[BLYP] RhNiCu₂ (010) (C2/m, no. 12), slab thickness = 5.1 Å: workfunction = 4.12 eV
[LDA] RuNi₄Al₅ (101) (P4/m, no. 83), slab thickness = 10.7 Å: workfunction = 4.73 eV
[PBEsol] Mg₂Cu (010) (Fddd, no. 70), slab thickness = 4.5 Å: workfunction = 3.63 eV
[PBEsol] YZn₄Ga₂ (100) (Cmmm, no. 65), slab thickness = 10.1 Å: workfunction = 4.30 eV
[r2SCAN] SrSb₂ (110) (P2₁/m, no. 11), slab thickness = 12.7 Å: workfunction = 4.24 eV
[PBEsol] TaMoN₂ (101̄0) (P3̄m1, no. 164), slab thickness = 12.4 Å: workfunction = 4.30 eV
[r2SCAN] LaIrGeN (100) (P4/nmm, no. 129), slab thickness = 8.1 Å: workfunction = 3.27 eV
[r2SCAN] Fe₅CoNi₄, (110) slab, ~8 Å thick ({310} of the parent tetragonal lattice), outermost Fe replaced by Mn: workfunction = 3.94 eV
[SG4] Ta₁₀Nb (001) (C2/m, no. 12), slab thickness = 7.1 Å: workfunction = 3.76 eV
[PBEsol] RhPtCu2 (R3m), (11-20) surface, 6.6 Å film: workfunction = 4.78 eV
[HISS] TaZn₈ (100) (I4/mmm, no. 139), slab thickness = 8.2 Å: workfunction = 4.19 eV
[r2SCAN] In₃SbTe₂ (101̄0) (P3̄m1, no. 164), slab thickness = 3.7 Å (remark: doubtful): workfunction = 4.52 eV
[HSEsol] HfZrCoAs, (100) slab, thickness: approx. 10 Å, indexing: ordered cell, substitution: Bi for outermost As: workfunction = 4.12 eV
[PBEsol] ZrIr₂ (001) (I4₁/amd, no. 141), slab thickness = 12.3 Å: workfunction = 4.65 eV
[r2SCAN+SOC] orthorhombic PdSn (110), slab thickness = 9.9 Å: workfunction = 4.43 eV
[r2SCAN] ScPt2Zn (P4/mmm), (110) surface, 4.7 Å film (remark: doubtful): workfunction = 4.14 eV
[PBEsol] ScMoO₂ (101̄0) (R3̄m, no. 166), slab thickness = 3.5 Å: workfunction = 3.92 eV
[HSEsol] Mg3La3Pt2Pd (P-62m), (10-10) surface, 19.8 Å film: workfunction = 2.73 eV
[r2SCAN] MoRu₂Ni₂ (110) (I4mm, no. 107), slab thickness = 7.4 Å: workfunction = 4.77 eV
[r2SCAN+SOC] Pd₄AuIn (100) (C2/m, no. 12), slab thickness = 12.6 Å: workfunction = 4.49 eV
[r2SCAN+SOC] CaPt₂GeSi (100) (P4/nmm, no. 129), slab thickness = 8.5 Å: workfunction = 4.18 eV
[HSE06] HfCuZn (101̄0) (P6̄2m, no. 189), slab thickness = 11.7 Å: workfunction = 3.89 eV
[r2SCAN] TaRu₂ (001) (I4₁/amd, no. 141), slab thickness = 6.0 Å: workfunction = 4.94 eV
[PBEsol] CaMg₄Pd₂ (001) (P4₂/mnm, no. 136), slab thickness = 8.8 Å: workfunction = 3.71 eV
[r2SCAN] NbMo₂Se₆, neutral antisite Nb on the Mo sublattice (site 2 of 2) in a sheet, supercell of 27 atoms: workfunction = 5.61 eV
[HSE06] ScHf₂NiCu₂Al₃ (010) (Amm2, no. 38), slab thickness = 16.7 Å: workfunction = 3.49 eV
[SG4] Sc5HfN4 (C2/m), (100) surface, 20.2 Å film: workfunction = 2.59 eV
[r2SCAN] Co₃Si (010) (Cmcm, no. 63), slab thickness = 11.0 Å: workfunction = 4.81 eV
[vdW-DF2] Ba3Al2Sn2, (100) film, about 11 Å thick: workfunction = 3.48 eV
[WC] Pd₈Au (100) (I4/mmm, no. 139), slab thickness = 4.1 Å: workfunction = 4.53 eV
[TM] TaNi₂P₂ (112̄0) (P3̄m1, no. 164), slab thickness = 14.6 Å: workfunction = 4.77 eV
[BEEF-vdW] Sc₄ZrRh (110) (C2/m, no. 12), slab thickness = 9.4 Å: workfunction = 3.18 eV